Simulation summary

| compound | space group | case | theory | remark | result |
|---|---|---|---|---|---|
| triclinic LaNpO₄(OH)₂ | P-1 | - | r2SCAN | - | Np 5f orbital occupancy per atom 3.5; VBM-referenced center of mass of the occupied Np 5f partial DOS -1.97 eV; O 2p orbital occupancy per atom 4.6; VBM-referenced center of mass of the occupied O 2p partial DOS -2.21 eV; H 1s orbital occupancy per atom 0.3; VBM-referenced center of mass of the occupied H 1s partial DOS -5.22 eV |
| orthorhombic CsGaSnTe₃ | Cmcm | - | r²SCAN+rVV10 | - | average QTAIM charge of Cs 0.77 e; average QTAIM charge of Ga 0.64 e; average QTAIM charge of Sn 0.75 e; average QTAIM charge of Te -0.72 e |
| hexagonal Mn₄ZnAlC₂ | P-6m2 | - | r2SCAN | - | formation energy -0.1 eV atom⁻¹ |
| Y2Sn3Sb | I41/amd | 119Sn Mössbauer spectrum | r2SCAN | - | site-averaged isomer shift δIS (CaSnO₃ or SnO₂ reference) 2.19 mm/s |
| hexagonal Pu(BF₄)₃ | P6₃/m | - | r2SCAN | - | energy above the convex hull 0.0 meV atom⁻¹; crystal binding energy relative to isolated atoms 5.36 eV atom⁻¹; density 4.08 g/cm^3; spin-orbit-corrected formation energy per atom -3.330 eV atom⁻¹ |
| rhombohedral AgMn₃Cr₈S₁₆ | R3m | - | r2SCAN | - | bulk modulus B 90 GPa |
| tetragonal Nd₂NiO₄ | I4/mmm | - | r²SCAN+U | 4f levels left out | energy above the convex hull 46 meV atom⁻¹; density 7.56 g/cm^3; net moment of the non-4f electrons 0.00 μB per formula unit |
| monoclinic Ca₂Rh₂Tl₃ | C2/m | - | r2SCAN | - | hyperbolic spectral bandwidth Δ(ħω) 0.00 eV; mean ε2 over 800–2500 nm (interband only, no Drude term) 36 |
| tetragonal Co₂IrO₆ | P4₂/mnm | - | r²SCAN+U | - | slope of Eg versus pressure -3.1 meV/GPa; calculated volume deformation potential of the band gap aV 0.81 eV; calculated aV (lowest direct gap) 0.70 eV; relative change in magnetic moment per unit volumetric strain, (dM/M)/(dV/V) 1.91; bulk modulus −V(∂P/∂V) 264 GPa |
| TiW3N4 | Pm-3m | - | r2SCAN | - | orbital-resolved DOS at EF for Ti 3d (eV⁻¹ per Ti atom) 0.63; orbital-resolved DOS at EF for W 5d (eV⁻¹ per W atom) 1.05; orbital-resolved DOS at EF for N 2p (eV⁻¹ per N atom) 0.17 |
| tetragonal La₂Au₄Ge₃Bi | P-4m2 | - | r2SCAN | - | Fermi-level density of states g(EF) in the presence of SOC 0.36 per eV per atom |
| Ba3SrBi6Se13 | P21/m | - | r²SCAN+rVV10 | - | average QTAIM charge of Ba 1.46 e; average QTAIM charge of Sr 1.50 e; average QTAIM charge of Bi 1.13 e; average QTAIM charge of Se -0.98 e |
| orthorhombic Sc₆AlSi₂ | Immm | - | r2SCAN | - | Sc 3d orbital occupancy per atom 1.8; centroid of the occupied Sc 3d PDOS (EF = 0) -1.38 eV; Al 3p orbital occupancy per atom 2.8; centroid of the occupied Al 3p PDOS (EF = 0) -1.95 eV; Si 3p orbital occupancy per atom 3.3; centroid of the occupied Si 3p PDOS (EF = 0) -2.85 eV |
| Heusler PrAu₂In | - | - | r2SCAN | - | N(EF) 0.37 per eV per atom |
| cubic GdNiBi | F-43m | - | r2SCAN | - | nearest-neighbour bond length d(Gd–Ni) 2.81 Å; nearest-neighbour bond length d(Ni–Bi) 2.81 Å |
| orthorhombic lanthanum ytterbium oxide | Pnma | - | HSE06 | - | calculated min. direct gap 5.01 eV |